Ba4SiP4 (P-43n, cubic) by r²SCAN+rVV10 => nearest-neighbour Si–P distance 2.29 Å, nearest-neighbour Ba–P distance 3.28 Å, nearest-neighbour Ba–Si distance 3.29 Å